Computed values

- InAsSb (Sb content 6.25%)/In0.8125Al0.0625Ga0.125As0.9375Sb0.0625 on InAs(001): HSE06+SOC electron barrier from the first layer into the second 0.0794 eV, hole barrier from the first layer into the second 0.0169 eV, calculated first layer's gap 0.212 eV, calculated second layer's gap 0.308 eV
- body-centered cubic Li(111)/CaF2-type NiSi2(111) interface, coincidence cell 3: r2SCAN+rVV10 work of separation 2.18 J/m², shortest distance across 2.44 Å, contact potential -1.78 eV
- cubic ZrRh3(100) deposited on trigonal SnSe2(0001): r2SCAN+rVV10 with HSE06 band edges (remark: this method failed a lab check: a barrier's change between two metals on one substrate) electron barrier 0.193 eV, hole barrier 1.08 eV
- hexagonal Ta4AlC3(0001)/cubic Cu3NbS4(110) interface: r2SCAN+rVV10 (remark: this method failed a lab check: work of separation) work of separation 2.47 J/m²
- face-centered cubic Au(111)/orthorhombic SrCO3(001) interface: r2SCAN+rVV10 shortest distance across 3.07 Å, interface dipole 1.15 eV
- monoclinic SrAl4O7 (strontium dialuminate) in C2/c, no. 15: r²SCAN formation energy -3.32 eV per atom
- cubic BaO(100) grown on marcasite-type OsSb2(010): r2SCAN+rVV10 with HSE06 band edges valence offset (film less substrate) -0.0958 eV, conduction offset (film less substrate) 2.25 eV
- In2AsP(001) contacted by Au: r²SCAN interface energy 0.384 J/m²
- Im-3 IrAs3(100) on Pm-3m BaSnO3(100): r2SCAN+rVV10 work of separation 1.01 J/m², shortest distance across 1.83 Å, interface dipole 1.05 eV
- bilayer with SnSb2Te4 on top of phosphorene: r2SCAN+rVV10 with HSE06 band edges electron barrier from the lower sheet into the upper -0.634 eV
- 3R-CuCrO2(11-20)/orthorhombic Li2PdO2(011) interface: r2SCAN+rVV10 work of separation 1.77 J/m², shortest distance across 1.83 Å, interface dipole 1.59 eV
- cubic La8Co in Fm-3m, no. 225, partner: Mg(0001), face: (1 1 1): GGA-PBEsol (remark: relaxed again to a volume 11% smaller than its try's) work of adhesion to Mg(0001) by PBEsol 1.33 J/m², wetting ratio with Mg(0001) by PBEsol 1.06, energy of the interface with Mg(0001) by PBEsol 0.00 J/m²
- InAs0.5625P0.3125Sb0.125/InAs on InAs(001): HSE06+SOC electron barrier from the first layer into the second -0.127 eV, hole barrier from the first layer into the second 0.0631 eV, calculated first layer's gap 0.364 eV, calculated second layer's gap 0.300 eV
- orthorhombic Ni2Si(101)/rhombohedral MoS2(0001) interface: r2SCAN+rVV10 (remark: this method failed a lab check: work of separation) work of separation 1.12 J/m²
- Fm-3m Ag(100) on I41/amd YSi2(001), fit 2: r2SCAN+rVV10 work of separation 1.96 J/m², shortest distance across 2.41 Å, contact potential -0.299 eV
- Sr3Pd on top of a-Al2O3: r²SCAN (remark: a learned potential made the glass; this method failed a lab check: effective work function on HfO₂) effective work function 3.21 eV
- t-ZrO2(100) grown on cubic pyrochlore Ca2Ta2O7(110), coincidence cell 2: r2SCAN+rVV10 with HSE06 band edges valence offset (film less substrate) -1.08 eV, conduction offset (film less substrate) 0.905 eV
- InGaAs (In content 68.75%)/InAlAs (In content 68.75%) on GaSb(001): HSE06+SOC electron barrier from the first layer into the second 0.386 eV, hole barrier from the first layer into the second 0.155 eV, calculated first layer's gap 0.163 eV, calculated second layer's gap 0.704 eV
- GaZr on top of a-Al2O3: r2SCAN with HSE06 band edges (remark: a learned potential made the glass; doubtful) hole barrier 4.57 eV
- monoclinic MgMoO4(110)/cubic GaAs(110) interface: r2SCAN+rVV10 work of separation 0.273 J/m², shortest distance across 2.14 Å, interface dipole -0.238 eV
- orthorhombic Sr3P4(110)/tetragonal BaTiO3(100) interface: r2SCAN+rVV10 work of separation 1.21 J/m², shortest distance across 2.39 Å, interface dipole -0.723 eV
- tetragonal Zr5Te4(100) deposited on cubic ZnTe(110): r2SCAN+rVV10 with HSE06 band edges (remark: this method failed a lab check: a barrier's change between two metals on one substrate) electron barrier 0.789 eV, hole barrier 1.24 eV
- trigonal Ag2BaS2(0001) grown on rhombohedral MgTiO3(0001): r2SCAN+rVV10 with HSE06 band edges valence offset (film less substrate) 1.53 eV, conduction offset (film less substrate) -1.75 eV
- bilayer with HfS2 on top of Cu2WS4: r2SCAN+rVV10 binding energy 12.4 meV/Å², spacing 3.25 Å, interface dipole 0.0455 eV
- Ag(111) on fluorite-structured BaF2(110): r2SCAN+rVV10 spacing 2.92 Å
- cubic K2O(110) grown on monoclinic Cu2GeSe3(010): r2SCAN+rVV10 with HSE06 band edges valence offset (film less substrate) -1.16 eV, conduction offset (film less substrate) 1.57 eV
- bilayer with CdBr2 on top of BiTeI: r2SCAN+rVV10 binding energy 9.40 meV/Å², spacing 3.62 Å, interface dipole -0.0231 eV
- P42/mnm MgF2(101) on P21/c Pb2O3(10-2): r2SCAN+rVV10 work of separation 0.620 J/m², shortest distance across 1.94 Å, interface dipole 1.01 eV
- cubic PtP2(100) grown on t-HfO2(001): r2SCAN+rVV10 with HSE06 band edges valence offset (film less substrate) 3.78 eV, conduction offset (film less substrate) -0.763 eV
- ReO3-type ScF3(110)/monoclinic Ga2O3(100) interface: r2SCAN+rVV10 work of separation 0.663 J/m², shortest distance across 1.91 Å, interface dipole 2.39 eV
- scheelite-type CaZnF4(001)/orthorhombic CdP2(100) interface: r2SCAN+rVV10 work of separation 0.486 J/m², shortest distance across 2.64 Å, interface dipole -0.486 eV
- GaAsP (P content 12.5%)/In0.125Ga0.875P0.8125Sb0.1875 on In0.125Al0.875As(001): HSE06+SOC hole barrier from the first layer into the second 0.0289 eV, calculated first layer's gap 1.22 eV